DFT results

Crystal  Space group  Method  Remark  Energy of formation [eV per atom]
A15 Mo₃Sn  -  HSE06  -  0.05
CaGaGePt₂  #107  PBEsol  -  -0.79
Ta2W2Ru  I4/mmm  r2SCAN  -  -0.24
Sn5Si3  Pm  LDA  doubtful: it includes the strain energy of another functional's geometry  0.15
CdHgTe₃Zn  #44  SCAN  doubtful: it includes the strain energy of another functional's geometry  -0.36
CdZn2Se2Te  P3m1  r2SCAN  -  -0.66
FeTi₄  #87  PET-OMat-S (machine-learned potential)  -  -0.16
Bi₂Cd₄O  #139  MACE-MPA-0 (machine-learned potential)  -  -0.21
ordered SrSb₂.₅As₀.₅  #8  SevenNet-l3i5 (machine-learned potential)  -  -0.44
B₄Mo₃Ti  #25  r2SCAN+SOC  -  -0.69
Mo₃N₄Ti₃  #99  PET-OMat-S (machine-learned potential)  -  -1.03
HfMgSc₂  #123  PBEsol  -  -0.03
CuMgSe₂  #8  rev-vdW-DF2  doubtful: it includes the strain energy of another functional's geometry  -0.61
ordered LiCd₀.₅Zn₀.₅P  #160  RPA@r2SCAN  -  -0.59
BCu₂GaS₄  #82  PET-OMAD-S+D3(BJ) (machine-learned potential)  -  -0.58
AlNb₆Sb  #200  r2SCAN+D3(BJ)+SOC  -  -0.30
BeCd₃S₄  #215  PBEsol+D3(BJ)  -  -0.74
CoGe₈Ir₂Ni  #139  HSE06  -  -0.18
La2Ru4ZnSi3  P-4m2  MS1  doubtful: it includes the strain energy of another functional's geometry  -0.55
Cu2ZrAs2  P-3m1  r2SCAN  -  -0.58
CdHgSTe  Cm  HSE06  -  -0.44
Au₇Ni  #225  SCAN  doubtful: it includes the strain energy of another functional's geometry  0.07
WCu2Ni  P4/mmm  PBEsol  -  0.43
P₄Si₃  #227  WC  -  -0.05